DFT results

Al3Zr (I4/mmm), randomly placed interstitial C atoms, D023 structure, 5.8 per 100 lattice sites by GGA-PBEsol => minimum C–C nearest-neighbor distance 3.98 Å, d_min(C–Zr) 2.18 Å, d_min(C–Al) 1.98 Å, minimum Zr–Zr nearest-neighbor distance 3.97 Å, d_min(Zr–Al) 2.81 Å, minimum Al–Al nearest-neighbor distance 2.71 Å